Calculated properties

At the r2SCAN on HSE06 geometries level, C on a lattice site adjacent to In on a lattice site in Si-I (charge 0, spin 1/2, about Cs symmetry, nucleus: Si with 4 Si at 2.36 Å, 3.78 Å from the atom with the most spin, mean of 2 alike, the lower in isotropic coupling's size of 2 such) (remark: the cell is far too small for this state) shows a net spin on the atom (in its Voronoi cell) of 0.012 electrons.

According to HSE06 ΔSCF, an O atom (bonded to 2 Si at 1.62 to 1.69 Å with an angle of 140°; 3.4 Å from the defect's centre; 1.0 Å into the amorphous SiO2 from the Si/SiO2 interface at the channel's upper face) at a Si dangling bond (backed by three Si) (charge -1; 0.2 Å into the Si from the Si/SiO2 interface at the channel's upper face) in a stack of ZrO2/SiO2 on Si(001) (remark: atoms' shifts narrowly missed their lab check; one small model of the interface) has a core-level O 1s binding-energy shift (relative to the mean line inside the amorphous SiO2 on the channel's upper face without the defect) of -1.18 eV.

At the r2SCAN + T-matrix and Boltzmann transport level, Fe on the Zn site in ZnTe in F-43m, #216 (defect conc. 1E20/cm³, zero charge, 4 unpaired e⁻) (remark: this method missed its lab check; leaves out scattering by the defect's spin or reorientation) shows a lattice thermal conductivity at 300 K (with only the defect's mass change) of 18.0 W/(m K) and a lattice thermal conductivity at 300 K (with only the defect's force-constant change) of 17.1 W/(m K).

At the G0W0@ωB97X-D3(BJ)//ωB97X-D3(BJ) level, gaseous Al(OiPr)3 (name: triisopropoxoaluminium) (remark: not checked against measurements) shows a binding energy of occupied level 8 (counted from the highest, with levels of like energy grouped) of 14.2 eV, a binding energy of occupied level 9 (counted from the highest, with levels of like energy grouped) of 14.8 eV, a binding energy of occupied level 10 (counted from the highest, with levels of like energy grouped) of 15.5 eV, a binding energy of occupied level 11 (counted from the highest, with levels of like energy grouped) of 15.8 eV, a binding energy of occupied level 12 (counted from the highest, with levels of like energy grouped) of 16.0 eV and a binding energy of occupied level 13 (counted from the highest, with levels of like energy grouped) of 16.3 eV.

At the PBEsol on rescaled r2SCAN geometries level, cleavage through a sheet of interstitial F in the (111) plane of Ir in Fm-3m (3.91 F per nm² or 1 per 4 primitive cells of the plane, neutral cell, cut between atomic planes 2.22 Å apart) (remark: not checked against measurements; may be of another magnetic state) shows a change in the relaxed work of separation per F atom (its segregation energy from the crystal to the new surface, negative if it embrittles) of -7.06 eV, a relative change in the relaxed work of separation (from the pure crystal's) of -83.6 % and a relaxed work of separation (both faces together) of 0.873 J/m².

According to HSE06 on r2SCAN geometries, an excess Ag atom dissolved in fluorosilicate glass (SiOF) at 7% F (charge state 0, averaged over cells) (remark: not checked against measurements; the glass is a bond-switching model) has a barrier to migrate 10 Å from its lowest site of 0.99 eV.

At the PBEsol on HSE06 geometries level, Hf on the Si site adjacent to an O interstitial defect in β-Si3N4 in P63/m, #176 (charge -1, spin 1/2, about C1 symmetry, nucleus: O with 1 Si at 1.79 Å, 1 Hf at 2.04 Å and 1 N at 2.06 Å, part of the defect and with the most spin) (remark: this charge is never the stable one) shows an isotropic ¹⁷O hyperfine coupling a of -25.0 MHz, an axial ¹⁷O hyperfine coupling b (A∥ = a + 2b) of -71.7 MHz, a quadrupole coupling eQVzz/h of ¹⁷O of -5.06 MHz and a net spin on the atom (in its Voronoi cell) of 0.451 electrons.

According to r2SCAN-D4//ωB97X-D3(BJ), the reactant complex of the gas-phase protolysis Ta(CH3)2Cl3 + HCl → Ta(CH3)Cl4 + CH4 (singlet) (remark: not checked against measurements) has an enthalpy at 298 K relative to the separated reactants of -11.3 kJ/mol.